Calculated properties

the gas-phase dissociative ionization e⁻ + WCl2Br3 → WCl2Br2 + Br⁺ + 2 e⁻ | CCSD(T)//ωB97X-D3(BJ) (remark: not checked against measurements; some of this molecule's thresholds have a large triples correction) | thermochemical threshold Eth(0 K) 13.72 eV
alpha-quartz GeO2, substitutional Al impurity at the Ge site next to a substitutional Al impurity at the Ge site, charge -1, spin 1/2, about C1 symmetry, nucleus: Al with 4 O at 1.72 to 1.83 Å, part of the defect, 1.83 Å from the atom with the most spin, mean of 2 alike | r²SCAN on HSE06 geometries | ²⁷Al quadrupolar coupling constant 9.12 MHz | integrated spin magnetization in the atom's Voronoi volume -0.008 electrons
2H-MoS2:Nb (P63/mmc, [Nb] = 5.8×10²⁰ cm⁻³, 3.12% of Mo sites), layered crystal in bulk form, neutral dopant superlattice, r2SCAN+rVV10 cell parameters of the undoped host, SOC excluded | HSE06 on r²SCAN+rVV10 geometries (remark: not checked against measurements) | impurity scattering potential for holes (rms matrix element times cell volume) at q = 0.57 Å⁻¹ and 0.48 eV from the valence band edge 110 eV Å³
O vacancy decorated with 2 H atoms in the interfacial region of HfO2/SiO2 on Si0.75Ge0.25(001) strained to Si, in a-SiO2, 1.3 Å from Si0.75Ge0.25/SiO2 interface 1 at the top Si0.75Ge0.25(001) surface | HISS (remark: one site in one model; not checked against measurements) | passivation reaction energy relative to H2 molecules, with the Fermi level at Si0.75Ge0.25 midgap (negative if exothermic) -1.85 eV
amorphous In-Ga-Zn oxide (In:Ga:Zn = 1:3:6), O atom (bonded to 1 Ga and 3 Zn; 2.56 Å from the defect) at an O vacancy holding one H (charge -1; as H on metal; the missing O was bonded to 4 Zn; nearest metals Zn at 1.6 Å, Zn at 1.8 Å, Zn at 1.8 Å, Zn at 2.3 Å and Zn at 3.1 Å) | HSE06 on r²SCAN geometries (remark: such values missed their lab check; a learned potential made the glass; metals trap two of the electrons, and in HSE06 such forms are almost never as stable as charge +1) | oxygen-17 quadrupolar coupling C_Q -3.64 MHz
reaction step from Al(CH3)3* and WO2Cl2* to Al(CH3)3Cl* and WO2Cl* on the W(110) facet | RPBE//rev-vdW-DF2 (remark: this method puts whole depositions too far uphill; a pose with a barely broken bond is lower; a bond is so stretched that an adsorbate may be little more than its pieces) | ΔEr (each adsorbed species calculated separately) -0.87 eV
Si0.5Ge0.5(100), with OH on each dimer's Si and H on its Ge, on alternate sides of the row, etch step (*GeH)(*Si)2Si(OH) + HF(g) + H2O(g) → (*Si)2SiF(OH) + *GeH2 + H2O(g) (HF breaking the Si-Ge dimer bond, with H2O as the proton's relay), at the Si that starts bonded to O at 1.66, Si at 2.35, Si at 2.36 and Ge at 2.47 Å, whose 2.47 Å bond breaks, 1.22 nm² cell | transition-state theory on RPBE//r²SCAN+rVV10 (remark: r2SCAN+rVV10 missed its lab check on barriers; one random arrangement of the alloy; this method's largest rise lies between other states) | log₁₀ of the surface reaction rate constant k (s⁻¹) from the adsorbed state at 25 °C -5.8 | log₁₀ of the surface reaction rate constant k (s⁻¹) from the adsorbed state at 250 °C 1.2 | log₁₀ of the surface reaction rate constant k (s⁻¹) from the adsorbed state at 600 °C 4.9
amorphous In-Zn oxide (In:Zn = 1:1), In atom (bonded to 5 O; to 6 O without the defect; 2.03 Å from the defect) at an O vacancy (charge 0; the missing O was bonded to 3 In and 1 Zn; nearest metals Zn at 1.6 Å, In at 2.0 Å, In at 2.0 Å, In at 2.9 Å and In at 3.1 Å) | r²SCAN (remark: not checked against measurements; a learned potential made the glass; with the core hole its sign may differ) | initial-state contribution to the In 1s binding energy shift from the average over In atoms in the defect-free film 0.47 eV | initial-state In 1s core-level shift (CLS) from the same atom's binding energy in the pristine structure 0.49 eV